Computed values

low-density amorphous InGaZnO4 (5.24 g/cm³), O atom (neighbours Ga at 1.85 Å (which has 4 O), Zn at 2.10 Å (4 O), In at 2.22 Å (5 O), In at 2.25 Å (5 O)), pristine structure from quench run 7, 1 eV line broadening, absolute energy scale set by the measured peak of ZnO | r²SCAN with a full core hole (remark: such values missed their lab check; a learned potential made the glass) | oxygen K-edge photoabsorption onset (defined by σ reaching 0.25 Mb): 532.15 eV | centre of gravity of the oxygen K-edge X-ray absorption spectrum over 528–548 eV: 538.50 eV | X-ray absorption peak energy Ep (O K edge, 1st of 4 peaks): 533.8 eV | O K-edge absorption peak energy (2nd of 4 peaks): 537.2 eV | oxygen K-edge NEXAFS peak position (3rd peak out of 4): 539.3 eV | oxygen K-edge absorption peak energy (4th of 4 peaks): 541.6 eV